Crystal  Case  Method  Remark  Result
the gas-phase reaction Ru(C2H5)Cp(CO)2 + cyclo[CH2SiH2CH2SiH2] → Ru(CH2SiH2CH2SiH2CH2CH3)Cp(CO)2  second reactant: a molecular model of a carbosilane ring of two Si; surface modeled: a low-k organosilicate  ωB97X-D3(BJ)  -  charge on the ruthenium centre in the product by Hirshfeld partitioning 0.34 e; Hirshfeld atomic charge of the silicon at the reaction centre in the product 0.32 e
amorphous Si3N4 surface with 4.3 NH2 nm⁻² and 4.3 NH nm⁻²  Mo(CO)6 adsorbed on a full inhibitor layer of 1,2,4-triazole (bound by triazole + NH2* → C2H2N3* + NH3; 3.4 per nm²), less one molecule per cell,, 1.16 nm² supercell  r²SCAN+rVV10  not checked against measurements; one patch of a glass that a learned potential made; the slab has a lower form  molecular ΔE_ads (negative for binding) -0.72 eV
SiO2 (amorphous, 4.1 surface OH per nm²)  surface O atom (bonded to Si, and to Si of the adsorbate; 0.4 Å below the adsorbate-free surface's top heavy atom) beside the adsorbed product of the step O-H* + Si(OEt)4 → O-Si(OEt)3* + EtOH, surface coverage 0.69 nm⁻²  HSE06 ΔSCF on r²SCAN+rVV10 geometries  its lab check passed, but had no case like this; one small patch, and a learned potential made the glass; the surface is metastable, as it has a lower form; the product may have lower forms  O 1s binding energy (referenced to the vacuum level of the adsorbate-free surface, calibrated to one measured line) 537.91 eV; O 1s CLS relative to the substrate component -0.26 eV
gaseous RuO2Br2⁻  doublet, anion of: dibromodioxoruthenium  ωB97X-D3(BJ)  -  center–ligand internuclear distance R(Ru–O) 1.695 Å; center–ligand internuclear distance R(Ru–Br) 2.412 Å; angle between two Ru–Br bonds 93 °; smallest Br–Ru–O bond angle 109 °; max. bond angle Br-Ru-O 111 °; angle between two Ru–O bonds 120 °